DFT results

FeGa$_{3}$Ge$_{2}$La$_{3}$ (P31m), neutral hydrogen interstitial (H$_{i}$), 27-atom simulation cell, with respect to the elemental phases
functional: r2SCAN meta-GGA
remark: doubtful: the cells may be in different spin or electronic states, so their differences needn't come from the stated change
formation energy: -1.0 eV

(11$\bar{2}$0) CaZn surface (R$\bar{3}$m), thickness t = 4.3 Å
functional: r2SCAN meta-GGA
mean distance to the nearest neighbour: 2.765 Å
distance between the film's outermost nuclei: 2.138 Å
shortest distance between two atoms: 2.487 Å